First-principles data

r²SCAN+rVV10 gives Zn$_2$SeS [I$\bar{4}$2d] a net magnetization of 0.00 μB per atom.
r²SCAN+rVV10 predicts that Fr$_2$Te [Pnma] has a mass density of 6.11 g/cm^3 and an energy above the convex hull of competing phases of -126 meV atom⁻¹.
r2SCAN gives WMn2AlC [P4/mmm] a net magnetization of 0.00 μB per atom.
r2SCAN predicts that MgAl2O4 [I-42m] has a static relative permittivity of 5.2. In experiments on MgAl2O4 (spinel, Fd-3m), the static permittivity is 8 (ceramic).
r2SCAN gives LiScCo$_2$Pd$_2$Sn$_2$ [P4mm] a mass density of 8.31 g/cm^3, an energy above the convex hull of competing phases of 92 meV atom⁻¹, a cohesive energy E$_c$ of 4.18 eV atom⁻¹ and a DOS(E$_F$) of 0.39 per eV per atom.
r2SCAN predicts that Mn2Pt [I4/mmm] has a mass density of 11.31 g/cm^3, an energy above the convex hull of competing phases of 43 meV atom⁻¹, a cohesive energy E$_c$ of 4.58 eV atom⁻¹ and a DOS(E$_F$) of 0.62 per eV per atom.
r2SCAN predicts that CaAg4O3 [P-3m1] has a mass density of 7.54 g/cm^3, an energy above the convex hull of competing phases of 100 meV atom⁻¹, a cohesive energy E$_c$ of 3.59 eV atom⁻¹ and a DOS(E$_F$) of 0.39 per eV per atom.
r2SCAN predicts that the (211) surface of Mo2TcB2 [P4/mbm, #127] has a surface energy γ of 2.82 J/m^2.
a photovoltaic cell's simulation (drift-diffusion from r²SCAN and HSE06, with an input set by hand) gives Sb$_2$SeS$_2$ [Pnma] (light: 638, lifetime: 1, gap: HSE06, bands: semilocal, shift: 0.35) (remark: with an input set by hand) a monochromatic cell efficiency η at 638 nm of 50.6 %, an open-circuit voltage under 638 nm laser illumination of 1.22 V, an I$_{sc}$ per watt of incident laser power at 638 nm of 503 mA/W and a PV cell fill factor under monochromatic laser light at 638 nm of 82 %.
r2SCAN predicts that Sc3N [C2/m] (remark: the magnetic order is undecided) has a largest local moment of 0.48 μ_B, a J$_s$ of 0.12 T, an absolute DOS spin polarization at E$_F$ of 11 % and a FM stabilisation energy against the most favourable competing order of 0.0 meV per magnetic atom.
r²SCAN+rVV10 predicts that BiMoO$_4$ [P$\bar{1}$] has a mass density of 7.94 g/cm^3, an energy above the convex hull of competing phases of 86 meV atom⁻¹, a cohesive energy E$_c$ of 5.13 eV atom⁻¹ and a DOS(E$_F$) of 0.05 per eV per atom.
r2SCAN predicts that W$_4$B [P$\bar{4}$m2] has a formation energy of -0.15 eV atom⁻¹.
r²SCAN+U predicts that CuV2O4 [C2/c] has a formation energy of -2.05 eV atom⁻¹.
r2SCAN gives Ti$_2$FeCo$_2$Sb$_3$ [P3m1] a largest local moment of 3.12 μ_B, a J$_s$ of 0.00 T and a FM stabilisation energy against the most favourable competing order of -173 meV per magnetic atom.
r²SCAN+rVV10 gives Mn2GeTaSe6 [Pm] (remark: the magnetic order is undecided) a net magnetization of 0.11 μB per atom.
r2SCAN gives Ni2Pd13 [P-1] a net magnetization of 0.45 μB per atom.
r²SCAN+rVV10 predicts that PdScAlTe$_5$ [P$\bar{3}$m1] has a mass density of 5.96 g/cm^3, an energy above the convex hull of competing phases of 16 meV atom⁻¹, a cohesive energy E$_c$ of 3.85 eV atom⁻¹ and a DOS(E$_F$) of 0.18 per eV per atom.
r²SCAN+rVV10 gives BeGeAs2 [I-42d] a mass density of 4.90 g/cm^3, an energy above the convex hull of competing phases of -66 meV atom⁻¹ and a cohesive energy E$_c$ of 3.76 eV atom⁻¹.
r²SCAN+U predicts that FeGaO$_3$ [Cm] has a spin-spiral stabilization energy relative to the most stable collinear configuration of 4.3 meV per magnetic atom, a twist rate of the spin spiral of 481 ° per nm, a spin-spiral period length 2π/q of 7 angstrom and a deviation from collinearity of the nearest mutually rotated spins in the spin spiral of 33 degrees.
r2SCAN gives Fe$_3$CoNi$_4$B$_4$ [Aem2] a bulk modulus of 254 GPa.
the learned potential PET-MAD, at its own relaxed structure and not DFT's gives Ga$_{13}$B$_{11}$ [P1] an equilibrium volume predicted by a machine-learned interatomic potential of 13.99 Å³ per atom, a ML-potential energy of formation for structures optimised with the same potential of 0.187 eV atom⁻¹ and a MLIP energy above competing phases (MLIP-relaxed structures) of 187 meV atom⁻¹.
r²SCAN+D4 predicts that the (110) surface of S [Pnnm] has a surface energy γ of 0.11 J/m^2.
r2SCAN predicts that Mo$_2$Mn$_4$Zn$_3$Ga$_2$Al$_2$B$_2$ [Cmmm] (remark: the magnetic order is undecided) has a largest local moment of 3.84 μ_B, a J$_s$ of 0.00 T, an absolute DOS spin polarization at E$_F$ of 0.00 % and a FM stabilisation energy against the most favourable competing order of -8 meV per magnetic atom.
rev-vdW-DF2 predicts that Sn$_2$Te$_2$S [R$\bar{3}$m] has a volume of 28.6 Å³ per atom.
HSE06 gives CaRu$_2$O$_6$ [P$\bar{3}$1m] a calculated lowest direct bandgap of 2.53 eV, a mass density of 4.93 g/cm^3 and an energy above the convex hull of competing phases of -28 meV atom⁻¹.
r²SCAN+rVV10 gives RhZrTe$_4$ [P2$_1$/m] a volume of 27.8 Å³ per atom.
r2SCAN predicts that CrAu$_7$Bi [Cm] has a mass density of 16.00 g/cm^3, an energy above the convex hull of competing phases of 54 meV atom⁻¹, a cohesive energy E$_c$ of 3.30 eV atom⁻¹ and a DOS(E$_F$) of 0.33 per eV per atom.
PBEsol gives the (10-13) surface of TiTa2W2B4C3 [P-6m2] a surface energy γ of 3.48 J/m^2.
r2SCAN gives In$_2$Ge$_3$N$_4$ [P$\bar{1}$] a mass density of 5.74 g/cm^3, an energy above the convex hull of competing phases of 120 meV atom⁻¹, a cohesive energy E$_c$ of 3.96 eV atom⁻¹ and a DOS(E$_F$) of 0.02 per eV per atom.
r2SCAN predicts that the (210) surface of HfZn [Pm-3m] has an electron work function of 4.07 eV.
r²SCAN+rVV10 gives Tm$_2$GeTe$_4$ [P2/c] a mass density of 6.95 g/cm^3 and an energy above the convex hull of competing phases of 60 meV atom⁻¹.
PBEsol gives eta-carbide Mo$_3$Mn$_3$C a G of 139 GPa and a Young's modulus of elasticity of 364 GPa.